Simulation summary

[MACE-MPA-0 (machine-learned potential)] Sc2Co3Al (P63/mmc), (10-10) surface, 13.0 Å film: E_surf = 1.90 J m⁻²
[DFT (PBEsol)] orthorhombic Cs2AgNbS4 (cesium silver niobium sulfide) (Fddd, #70), (010) face, 17.6 Å film: E_surf = 0.21 J m⁻²
[DFT-LDA] wolframite-type MgMoO4, (001) face, 9.8 Å film (remark: doubtful: it includes the strain energy of another functional's geometry): E_surf = 1.40 J m⁻²
[PET-OMAD-S (machine-learned potential)] hexagonal La2Pd2SiAs (P-6m2, #187), (11-20) face, 10.7 Å film: E_surf = 1.17 J m⁻²
[PET-MAD-S 1.6 (machine-learned potential)] cubic Fr2TlAlF6 (francium thallium aluminum fluoride) (Fm-3m, #225), (110) face, 9.6 Å film: E_surf = 0.31 J m⁻²
[DFT (PBEsol)] Co3Pt2NiSi3 (P3m1), (11-20) surface, 3.8 Å film: E_surf = 2.12 J m⁻²
[HSEsol] cubic intermetallic MgAgBi (F-43m, #216), (110) face, 21.1 Å film (remark: doubtful: it includes the strain energy of another functional's geometry): E_surf = 0.61 J m⁻²
[DFT (PBEsol)] rhombohedral Pb4GeTe5 (R-3m, #166), (11-20) face, 4.5 Å film: E_surf = 0.26 J m⁻²
[DFT (PBEsol)] orthorhombic intermetallic V4Pd (Fmmm, #69), (010) face, 8.5 Å film: E_surf = 2.44 J m⁻²
[DFT (PBEsol)] orthorhombic Zr2TiN (zirconium titanium nitride) (Immm, #71), (100) face, 6.6 Å film: E_surf = 2.44 J m⁻²
[r2SCAN+rVV10] Ba2CdBi2 (Cmc21), (100) surface, 5.0 Å film: E_surf = 0.66 J m⁻²
[MS-PBEl] tetragonal ordered Hf0.5Zr1.5Pd (P4mm, #99), (110) face, 9.3 Å film (remark: doubtful: it includes the strain energy of another functional's geometry): E_surf = 1.78 J m⁻²
[r2SCAN+rVV10+SOC] orthorhombic Hf2ZrIrN (hafnium zirconium iridium nitride) (Cmcm, #63), (110) face, 6.2 Å film (remark: doubtful: it includes the strain energy of another functional's geometry): E_surf = 2.42 J m⁻²
[MS0] monoclinic intermetallic MgSn2 (C2/m, #12), (001) face, 8.6 Å film (remark: doubtful: it includes the strain energy of another functional's geometry): E_surf = 0.37 J m⁻²
[vdW-DF-C09] tetragonal intermetallic Mg4LaIr2 (P4_2/mnm, #136), (100) face, 12.6 Å film (remark: doubtful: it includes the strain energy of another functional's geometry): E_surf = 1.65 J m⁻²
[r2SCAN+SOC] Nb2Mo3 (P4/mmm), (110) surface, 6.7 Å film (remark: doubtful: it includes the strain energy of another functional's geometry): E_surf = 2.92 J m⁻²
[DFT (PBEsol)] Cs2PdBi2 (Cmcm), (010) surface, 22.7 Å film: E_surf = 0.13 J m⁻²
[hybrid DFT (HSE06)] CaSnTeO6 (P312), (11-20) surface, 7.9 Å film: E_surf = 1.41 J m⁻²
[DFT (r2SCAN)] orthorhombic intermetallic Mg2Ag3In (Cmmm, #65), (010) face, 20.8 Å film: E_surf = 0.73 J m⁻²
[DFT (PBEsol)] tetragonal intermetallic SrMg2InSn (I4mm, #107), (100) face, 7.0 Å film: E_surf = 0.85 J m⁻²
[PET-OMat-S (machine-learned potential)] hexagonal Li2Ba2SbBi (P-6m2, #187), (11-20) face, 9.8 Å film: E_surf = 0.54 J m⁻²
[r2SCAN+rVV10] ScInAl2N4 (C2/m), (010) surface, 7.6 Å film: E_surf = 2.78 J m⁻²
[r2SCAN+SOC] BaPt4Si4 (I4/m), (100) surface, 16.9 Å film (remark: doubtful: it includes the strain energy of another functional's geometry): E_surf = 1.27 J m⁻²
[DFT (PBEsol)] Zr3Ir2PdAl3 (P-62m), (10-10) surface, 12.3 Å film: E_surf = 2.33 J m⁻²
[r2SCAN+SOC] rhombohedral intermetallic BaMg2Ag2Ga2 (R-3m, #166), (10-11) face, 11.6 Å film (remark: doubtful: it includes the strain energy of another functional's geometry): E_surf = 0.97 J m⁻²
[PET-MAD-S 1.6 (machine-learned potential)] rhombohedral AcTlSe2 (actinium thallium selenide) (R-3m, #166), (11-20) face, 4.5 Å film: E_surf = 0.51 J m⁻²
[r2SCAN+SOC] orthorhombic intermetallic CaLa2Zn (Immm, #71), (001) face, 6.1 Å film: E_surf = 0.95 J m⁻²
[TM] U2CrN3 (Immm), (010) surface, 7.4 Å film (remark: doubtful: it includes the strain energy of another functional's geometry): E_surf = 2.33 J m⁻²
[DFT (PBEsol)] Mo3Pt2N (P4132), (001) surface, 8.5 Å film: E_surf = 3.05 J m⁻²
[DFT-LDA] CdGa2SnO6 (C2/c), (001) surface, 8.3 Å film (remark: doubtful: it includes the strain energy of another functional's geometry): E_surf = 1.26 J m⁻²
[hybrid DFT (HSE06)] HfZrMoZn (P4mm), (110) surface, 11.9 Å film (remark: doubtful: it includes the strain energy of another functional's geometry): E_surf = 2.06 J m⁻²
[rev-vdW-DF2] Zn4SSe2Te (R3m), (11-20) surface, 8.0 Å film (remark: doubtful: it includes the strain energy of another functional's geometry): E_surf = 0.39 J m⁻²